Computed values

transition-state theory on rev-vdW-DF2//r²SCAN+rVV10 run on OH-terminated amorphous SiO2 (4.1 OH nm⁻²), reaction [C5H13O2Si]* + Mo(CO)6 → [C5H13O2Si]Mo(CO)5* + CO at a full inhibitor layer of trimethoxy(propyl)silane (bound by Si(nPr)(OMe)3 + H* → SiC5H13O2* + CH4O; 2.8 per nm²), less one molecule per cell,, 1.45 nm² cell, gas at 10 Pa (remark: not checked against measurements; one patch of a glass that a learned potential made; the slab has a lower form; with estimated vibrations) finished: log10 of the rate constant from the adsorbed state in s⁻¹ at 250 °C = -3.1
ωB97M-V//ωB97X-D3(BJ) run on gas-phase EI fragmentation pathway Si(O)H(OH) + e⁻ → SiH(OH) + O⁺ + 2e⁻ (remark: not checked against measurements) finished: thermodynamic threshold energy at 0 K = 20.00 eV
DFT (r2SCAN) run on low-density non-crystalline InGaZnO4 (mass density 5.53 g/cm³), Zn atom (bonded to 5 O; 3.47 Å from the defect) at interstitial H (charge -1; as H on metal; nearest metals Zn at 1.6 Å, Zn at 1.7 Å, In at 2.3 Å, Ga at 3.3 Å and Zn at 3.5 Å) (remark: such values missed their lab check; a learned potential made the glass; usually not the lowest form at this charge) finished: ⁶⁷Zn quadrupole coupling C_Q (eQV_zz/h) = -27.4 MHz, quadrupolar asymmetry = 0.37
PBE0-D3(BJ)//ωB97X-D3(BJ) run on gas-phase reaction HfCp2Cl2 + Si(OH)(CH3)(OSiH3)2 → Hf(OSi(CH3)(OSiH3)2)CpCl2 + CpH, second reactant: a molecular model of a silanol beside a methyl; surface modeled: a low-k organosilicate (remark: not checked against measurements) finished: molar reaction enthalpy ΔrH at T = 298 K = -23.9 kJ/mol
r²SCAN+rVV10 run on a free-standing (10-10) film of 3 cation layers cut from wurtzite (P63mc) GaN, bare (remark: not checked against measurements) finished: surface energy per unit area (mean of both faces) = 2.1 J/m², energy referenced to the bulk hexagonal wurtzite (P63mc) crystal = 708.5 meV per cation, absolute difference in E_vac between the top and bottom surfaces = 0.00 eV
PBE0-D3(BJ)//ωB97X-D3(BJ) run on reaction VO(OH)(g) + e⁻ → VO(g) + OH⁻(g) (remark: not checked against measurements) finished: thermodynamic threshold energy at 0 K = 2.68 eV
LAK run on Mg3Pd [P6_3/mmc], r2SCAN structure finished: product of bulk resistivity and electron mean free path for current along a, with constant mean free path = 10.0 ×10⁻¹⁶ Ω m², c-axis ρ₀λ figure of merit in the constant-mean-free-path approximation = 8.82 ×10⁻¹⁶ Ω m², resistivity times electron mean free path (same λ for all states, from the directional mean of the conductivity) = 9.58 ×10⁻¹⁶ Ω m²
DFT (r2SCAN) run on the (-221) twin boundary in monoclinic HfO2 (remark: not checked against measurements; may depend on the cell's size) finished: grain boundary formation energy = 1.256 J/m², volume expansion per unit grain boundary area = 0.42 Å
RPBE//rev-vdW-DF2 run on reaction Ru(acac)2(CO)2(g) + 4/3 Al(CH3)3(g) → RuAl(s) + 1/3 Al(acac)(CH3)2(g) + 5/3 CH3CCC(CH3)O(g) + 17/6 CO(g) + 5/2 CH4(g) + 5/6 H2O(g), acac: acetylacetonate (remark: this method missed its lab check, putting depositions too far uphill) finished: E_elec(products) − E_elec(reactants) = 2.24 eV, Gibbs reaction energy at 200 °C, all gases at 1 bar each = -2.22 eV, Gibbs reaction energy at 300 °C, all gases at 1 bar each = -3.08 eV, Gibbs reaction energy at 400 °C, all gases at 1 bar each = -3.93 eV
r²SCAN-D4//rev-vdW-DF2 run on solid Mo(iPr-amd)(C5Me5)(NtBu), molecular crystal, space group P212121, 4 formula units per primitive cell (remark: the same calculation in rev-vdW-DF2 missed its lab check on differences between like compounds) finished: sublimation energy excluding zero-point and thermal contributions = 113.9 kJ/mol, heat of sublimation at 298 K (approximated as static energy − 2RT) = 109.0 kJ/mol, D4 vdW part of the vibrationless sublimation energy = 82.7 kJ/mol
r²SCAN on r²SCAN+rVV10 geometries run on amorphous Si3N4 with 4.3 F and 4.3 NH per nm², reacted H2O (split into OH (on Si) and H (on N)), coverage 0.86 per nm² (remark: one small patch, and a learned potential made the glass; the surface is metastable, as it has a lower form; other products may be lower) finished: adsorbate-induced vacuum level shift relative to the adsorbate-free surface = -0.47 eV
r²SCAN+rVV10 run on clean Si(001)-2×1 at an in-plane strain of +1.5%, reaction Ge2H6(g) → GeH3* + GeH3* (dissociative adsorption; the two halves go to facing atoms of two dimer rows) at whichever two nearby dimer atoms give the lowest path (bare Si and bare Si), 2.44 nm² cell finished: TS bond distance Ge-Si, shorter of the two bonds formed in the reaction = 2.72 Å, TS bond distance Ge-Si, longer of the two bonds formed in the reaction = 3.05 Å, d(Ge–Ge) at the TS (bond cleaved) = 2.65 Å, lower bound on the imaginary frequency of the transition state = 157 cm^-1
optB88-vdW//rev-vdW-DF2 run on dissociation of adsorbed AlH2Br into AlH2* and Br* on Al-terminated Al3Ta(110) (remark: the same calculation in rev-vdW-DF2 missed its lab check) finished: barrier height from the adsorbed reactant to the transition state = 0.56 eV, ETS relative to the gas-phase reactant = -1.57 eV
r²SCAN + Boltzmann transport with a constant relaxation time run on delta-yttrium(II) hydride [Fm-3m], r2SCAN structure (remark: this method missed its lab check on Hall coefficients for a constant mean free path) finished: 295 K ordinary Hall coeff. (low field, − for electrons, + for holes) = -0.049 ×10⁻¹⁰ m³/C
DFT (r2SCAN) run on 4H-carborundum, Sn_C defect, 4H polytype, hexagonal (h) C site, charge +2 (remark: rough, as its electronic state depends on the k-points) finished: on-site force constant of Sn along the softest direction = 13.0 eV/Å², Sn self-force constant in the principal direction of intermediate stiffness = 22.8 eV/Å², maximum principal value of the onsite force-constant tensor Φii of the tin atom = 26.4 eV/Å²
harmonic transition-state theory on RPBE//rev-vdW-DF2 run on the reaction BH2OC(CF3)(CHC(CF3)(O))* → BHOC(CF3)(CHC(CF3)(O))* + H* on Ru(0001) (remark: DFT didn't follow the whole path) finished: log10 of the forward rate constant in s⁻¹ at 200 °C = 11.7, log10 of the forward rate constant in s⁻¹ at 300 °C = 11.9, log10 of the forward rate constant in s⁻¹ at 400 °C = 12.0, log10 of the reverse rate constant in s⁻¹ at 300 °C, per site at unit coverages = 8.6, log10 of the reactive sticking coefficient at 300 °C = -0.1
r²SCAN+rVV10//rev-vdW-DF2 run on reaction CH2C(O)CHCHCH* + O* → CH2C(O)CHCCH* + OH* on the Mo(110) surface (remark: the same calculation in rev-vdW-DF2 missed its lab check) finished: barrier height from the separately adsorbed reactants = 1.68 eV
DFT (r2SCAN) run on amorphous InGaO_x (In/Ga = 2/1), Ga atom (bonded to 5 O; 3.88 Å from the defect) at interstitial H (charge -1; as a hydroxyl; nearest metals Ga at 2.3 Å, In at 2.6 Å, Ga at 2.7 Å, In at 3.0 Å and Ga at 3.5 Å) (remark: such values missed their lab check; a learned potential made the glass; it may ionize in a larger cell; metals trap two of the electrons, and in HSE06 such forms are almost never as stable as charge +1; includes a lasting rearrangement of the glass) finished: ⁷¹Ga NMR quadrupolar coupling parameter C_Q = -24.2 MHz, quadrupolar asymmetry = 0.33
ωB97M-V/SMD//B3LYP-D4 run on aqueous oxidation of the Si-Si bond of Si(SiH3)(SnH3)(OH)-SiH3 (a cluster model of SiGeSn) by HO2⁻, 3 further explicit waters, etchant at 1 mol/L, multistep oxidation (remark: this method missed its lab check; a lower path may exist) finished: gas-phase electronic contribution to ΔG‡ at 25 °C = 39.3 kJ/mol, continuum solvation correction ΔΔG_solv to the free-energy barrier at 25 °C = 10.8 kJ/mol, zero-point component ΔE_ZPE of the Gibbs activation energy at 25 °C = -4.0 kJ/mol, thermal contribution to the activation enthalpy (excluding zero-point energy) at 25 °C = -1.8 kJ/mol, −TΔS‡ at 25 °C = 6.8 kJ/mol
optB88-vdW//r²SCAN+rVV10 run on bare Cu(111) surface, reaction [C2H5S]* + Ru(EtCp)2 → EtCp* + [C2H5S]Ru(EtCp) (Ru(EtCp)2 = bis(ethylcyclopentadienyl)ruthenium) at a full inhibitor layer of ethanethiol (bound by EtSH → C2H5S* + ½ H2; 6.1 per nm²), less one molecule per cell,, 1.48 nm² cell (remark: not checked against measurements; a lower path may exist; from a constrained structure, not a true saddle) finished: transition-state level, with the zero of energy at the separated reactants = 3.25 eV, activation energy from the adsorbed state = 4.26 eV
CCSD(T)//ωB97X-D3(BJ) run on gas-phase DEA reaction ReO(OH) + e⁻ → Re(OH)⁻ + O (remark: not checked against measurements; some of this molecule's thresholds have a large triples correction) finished: thermodynamic threshold energy at 0 K = 5.81 eV
rev-vdW-DF2 run on Ir(MeCp)(chd) adsorbed on Ir(111) precovered with 3.7 NH per nm², 1.61 nm² cell, chd: 1,3-cyclohexadiene (remark: the search may have missed a lower arrangement of the layer) finished: Bader charge on the adsorbate (net) = 0.00 e, work function shift upon adsorption = -0.27 eV, harmonic ν_max of the adsorbate = 3150 cm^-1
rev-vdW-DF2 run on Rh(CH2CHCH2)(CO)* dissociation into Rh(CO)* and CH2CHCH2* on Rh(211) (remark: this method missed its lab check; no saddle, and the path may rise further) finished: top of the proposed energy profile, referenced to the adsorbed reactant = 0.04 eV
PBEsol on r²SCAN geometries run on tungsten silicide [I4/mmm], molybdenum diffusion by exchange with a vacancy, on W's site, paired with a vacancy of W, rich limits set by the pure elements or spontaneous vacancies, ignoring other compounds (remark: the same calculation in r2SCAN missed its lab check; may not be converged with the cell's size; a structure wasn't relaxed in its final electronic state; an upper bound; diffusion in real samples may be far faster) finished: activation energy of diffusion with equilibrium vacancies, W-rich = 10.13 eV, activation energy of diffusion with equilibrium vacancies, Si-rich = 8.79 eV